Computed values

According to DFT (r2SCAN), TaZnGa2 in I-4m2 has a bulk modulus B of 141 GPa.
According to r2SCAN+U, CaLaCrMoO6 in Pc has a bulk modulus B of 186 GPa.
At the DFT (r2SCAN) level, Mg2Rh3Sn in P-3m1 shows a bulk modulus B of 154 GPa.
According to r2SCAN+U, Pr2CoTiO6 in P21/c has a bulk modulus B of 171 GPa.